With r2SCAN, we obtain for Ti at the Σ11 STGB (boundary plane (332), tilt axis [1-10]) in fcc Cu (substituting for Cu, 3.34 solute atoms per nm²) a nearest-neighbour Ti–Ti spacing (minimum) of 2.53 Å, a shortest Ti–Cu interatomic distance of 2.64 Å, a Bader-analysis charge state of the titanium solute (negative = electrons gained) of 1.10 e and a GB expansion along the plane normal, referenced to the clean GB of 0.09 Å.